{"compound": "h-boron nitride", "system": "Al–Si defect pair (Al_B–Si_B), at the measured lattice, charge 0, spin 1/2, about C1 symmetry, nucleus: N with 3 B at 1.44 to 1.45 Å, 3.12 Å from the atom with the most spin", "method": "PBEsol on HSE06 geometries", "isotropic hyperfine parameter A_iso of ¹⁴N [MHz]": 11.1, "dipolar hyperfine coupling T of ¹⁴N (A∥ = A_iso + 2T) [MHz]": 2.25, "¹⁴N NQCC [MHz]": 0.16, "∫(ρ↑ − ρ↓) dV over the atom's Voronoi cell [electrons]": 0.056}
{"compound": "bare CoSi2(111), ending in a Si-Co-Si trilayer", "system": "Ti atom (bonded to 4 O, and to Co of the surface) of intact adsorbed Ti(OMe)4, coverage 0.91 per nm²", "method": "r2SCAN ΔSCF on r2SCAN+rVV10 geometries", "remark": "not checked against measurements; less sure for a transition metal in a compound", "core-level Ti 2p3/2 binding-energy shift (relative to Ti bonded to 4 O in gaseous Ti(OMe)4, after adding the adsorbate-free surface's work function) [eV]": -1.48, "initial-state part of the Ti 2p3/2 shift (relative to Ti bonded to 4 O in gaseous Ti(OMe)4, after adding the adsorbate-free surface's work function) [eV]": 2.46, "final-state (screening) part of the Ti 2p3/2 shift (relative to Ti bonded to 4 O in gaseous Ti(OMe)4, after adding the adsorbate-free surface's work function) [eV]": -3.94}
{"compound": "a Si dangling bond (backed by two Si and one O) near the interface of Al2O3 on Si(001)", "system": "0.6 Å into the Si from interface 2, the lower (001) face of Si against Al2O3, total charge 0, reaction: Si-H + HF → Si-F + H2", "method": "r2SCAN", "remark": "one path at one site in one model; not checked against measurements", "E_rel of the initial state (ref. charge-neutral passivated site alone and free HF) [eV]": 0.02, "energy of the final state with respect to the neutral passivated site alone and a free HF molecule [eV]": -1.16, "asymptotic reaction energy (separated reactants to separated products) [eV]": -1.36}
{"compound": "SiO2 on Si0.5Ge0.5(001) strained to Si", "system": "Si dangling bond (backed by two Si and one Ge, a centre of the Pb family) near the interface, 0.9 Å into the Si0.5Ge0.5 from interface 1, total charge 0, reaction: Si-H + H′2 → Si-H′ + HH′", "method": "HSE06 + transition-state theory with a kT/h prefactor", "remark": "one path at one site in one model; this method missed its lab check", "log10 kf (kf in s⁻¹, ZPE-corrected) at 125 °C": -18.3, "log10 kf (kf in s⁻¹, ZPE-corrected) at 400 °C": -5.3}
{"compound": "O solute at the Σ9 (221)[1-10] STGB in fcc Ir", "system": "substituting for Ir, 2.25 solute atoms per nm²", "method": "LAK + Landauer transport", "remark": "the same calculation in r2SCAN missed its lab check on pure metals' clean boundaries; may not be converged", "ΔRA relative to the clean boundary [fΩ m²]": 0.088, "ASR (area-specific resistance) [fΩ m²]": 0.762, "mean probability of electron backscattering at the interface [%]": 59.5, "areal Landauer conductance [×10¹⁵ S/m²]": 0.7806}
{"compound": "antipolar orthorhombic (Pbca) HfO2 with La on 6.25% of the cation sites and V on 6.25% of the cation sites", "system": "stress-free, one quasi-random Hf28La2V2O64 cell", "method": "PBEsol", "remark": "not checked against measurements", "pseudocubic lattice parameter, shortest axis [Å]": 5.017, "intermediate pseudocubic lattice constant [Å]": 5.072, "longest cell edge in the pseudocubic setting [Å]": 5.230}
{"compound": "bare rutile TiO2(110)", "system": "ordered monolayer of the carboxylic acid C5H10O2 (R-COOH → RCOO* + H*, R = butyl, H* on a surface anion)", "method": "rev-vdW-DF2", "remark": "this kind of calculation missed its lab check; sensitive to the slab's thickness; at one density or more, not every molecule is bonded to the surface; at one density or more, protons moved, so the layer isn't quite the equation's product", "surface density that minimises the energy per adsorbed molecule (2.61, 3.49 and 5.23 compared) [molecules/nm²]": 2.61}
{"compound": "first intermediate in the aqueous cleavage of the Si-N bond of Si(OH)F2-NHSiH3 (a cluster model of silicon nitride) by HF with H3PO4", "system": "3 further explicit waters, etchant at 1 mol/L, its parts already together, associative path; at this point: adduct", "method": "B3LYP-D4/C-PCM", "Si(central)–N(leaving) bond length [Å]": 1.755}